DFT results

## Nb12Ga3Sb (space group Pmmm)
r2SCAN results
net magnetization: 0.00 Bohr magnetons per atom